Computed values

r²SCAN+rVV10 predicts that non-crystalline Si₀.₅₈B₀.₂₇La₀.₁₅O₀.₈₅₈N₀.₆₂₁ (remark: a learned potential made the glass) has a density of 3.319 g cm⁻³, a tensile modulus of 100 GPa, an average number of nearest neighbors per cation of 4.13, an average bond length d_avg of 1.852 Å and an energy of formation ΔEf of -2.16 eV atom⁻¹.

r²SCAN+rVV10 gives non-crystalline 26.6Al₂O₃–46.8ZrO₂–26.6HfO₂ (mol%) (remark: a learned potential made the glass) a density of 5.683 g cm⁻³, a tensile modulus of 153 GPa, an average number of nearest neighbors per cation of 5.77, an average bond length d_avg of 2.019 Å and an energy of formation ΔEf of -3.51 eV atom⁻¹.

r²SCAN+rVV10 gives non-crystalline 44.6SiO₂–41.1HfO₂–14.3Al₂O₃ (mol%) (remark: a learned potential made the glass) a density of 4.979 g cm⁻³, a tensile modulus of 95.9 GPa, an average number of nearest neighbors per cation of 4.79, an average bond length d_avg of 1.873 Å and an energy of formation ΔEf of -3.26 eV atom⁻¹.

r²SCAN+rVV10 gives non-crystalline 42.9In₂O₃–45.7ZnO–11.4SnO₂ (mol%) (remark: a learned potential made the glass) a density of 6.504 g cm⁻³, a tensile modulus of 99.0 GPa, an average number of nearest neighbors per cation of 5.08, an average bond length d_avg of 2.101 Å and an energy of formation ΔEf of -1.70 eV atom⁻¹.

r²SCAN+rVV10 gives amorphous Ge30Si16S27Se27 (remark: a learned potential made the glass) a density of 3.562 g cm⁻³, a tensile modulus of 26.1 GPa, a mean number of nearest neighbours of 2.91, an average bond length d_avg of 2.353 Å and an energy of formation ΔEf of -0.296 eV atom⁻¹.

r²SCAN+rVV10 predicts that non-crystalline 21.2Al₂O₃–38.5TiO₂–33.3HfO₂–7.1Ta₂O₅ (mol%) (remark: a learned potential made the glass) has a density of 5.910 g cm⁻³, a tensile modulus of 135 GPa, an average number of nearest neighbors per cation of 5.54, an average bond length d_avg of 1.958 Å and an energy of formation ΔEf of -3.34 eV atom⁻¹.

r²SCAN+rVV10 predicts that amorphous Zr50Hf27Al18Sr5 oxynitride with 32% N (remark: a learned potential made the glass) has a density of 6.399 g cm⁻³, a tensile modulus of 151 GPa, an average number of nearest neighbors per cation of 5.89, an average bond length d_avg of 2.141 Å and an energy of formation ΔEf of -2.91 eV atom⁻¹.

r²SCAN+rVV10 predicts that non-crystalline 54.7ZrO₂–33.5SrO–8.4Y₂O₃–3.4Al₂O₃ (mol%) (remark: a learned potential made the glass) has a density of 4.926 g cm⁻³, a tensile modulus of 98.5 GPa, an average number of nearest neighbors per cation of 6.19, an average bond length d_avg of 2.277 Å and an energy of formation ΔEf of -3.57 eV atom⁻¹.

r²SCAN+rVV10 gives non-crystalline 72Al₂O₃–28Nb₂O₅ (mol%) (remark: a learned potential made the glass) a density of 3.798 g cm⁻³, a tensile modulus of 138 GPa, an average number of nearest neighbors per cation of 4.94, an average bond length d_avg of 1.868 Å and an energy of formation ΔEf of -3.09 eV atom⁻¹.

r²SCAN gives amorphous Co67P21Si12 (remark: a learned potential made the glass) a density of 7.494 g cm⁻³, a mean number of nearest neighbours of 11.5, an average bond length d_avg of 2.466 Å and an energy of formation ΔEf of -0.227 eV atom⁻¹.

r²SCAN+rVV10 gives non-crystalline Si₀.₇₈B₀.₂₂O₀.₈₄₉N₀.₆₉₄ (remark: a learned potential made the glass) a density of 2.519 g cm⁻³, a tensile modulus of 123 GPa, an average number of nearest neighbors per cation of 3.74, an average bond length d_avg of 1.638 Å and an energy of formation ΔEf of -1.93 eV atom⁻¹.

r²SCAN+rVV10 predicts that non-crystalline 50.4La₂O₃–34.6MgO–15HfO₂ (mol%) (remark: a learned potential made the glass) has a density of 6.151 g cm⁻³, a tensile modulus of 91.9 GPa, an average number of nearest neighbors per cation of 6.03, an average bond length d_avg of 2.348 Å and an energy of formation ΔEf of -3.51 eV atom⁻¹.

r²SCAN+rVV10 gives non-crystalline Si₀.₅₇B₀.₃₆Al₀.₀₇O₁.₂₃₃N₀.₃₆₈ (remark: a learned potential made the glass) a density of 2.359 g cm⁻³, a tensile modulus of 89.1 GPa, an average number of nearest neighbors per cation of 3.65, an average bond length d_avg of 1.589 Å and an energy of formation ΔEf of -2.34 eV atom⁻¹.

r²SCAN predicts that a-Fe₆₇B₂₈C₅ (remark: a learned potential made the glass) has a density of 7.080 g cm⁻³, a mean number of nearest neighbours of 11.6, an average bond length d_avg of 2.381 Å and an energy of formation ΔEf of 0.0205 eV atom⁻¹.

r²SCAN+rVV10 predicts that non-crystalline 20.7Al₂O₃–33.3SiO₂–33.3TiO₂–12.7B₂O₃ (mol%) (remark: a learned potential made the glass) has a density of 2.798 g cm⁻³, a tensile modulus of 84.6 GPa, an average number of nearest neighbors per cation of 4.26, an average bond length d_avg of 1.730 Å and an energy of formation ΔEf of -3.01 eV atom⁻¹.

r²SCAN+rVV10 gives non-crystalline Sb₃₆As₃₂Se₃₂ (remark: a learned potential made the glass) a density of 5.386 g cm⁻³, a tensile modulus of 26.2 GPa, a mean number of nearest neighbours of 2.76 and an energy of formation ΔEf of -0.0222 eV atom⁻¹.